First-principles data

Calculations on a neutral Sn-on-Al antisite in SnAl2O4 (Ama2) (42-atom cell, from the pure elements) with r2SCAN+rVV10 yield a defect formation enthalpy ΔH<sub>f</sub> of 5.8 eV.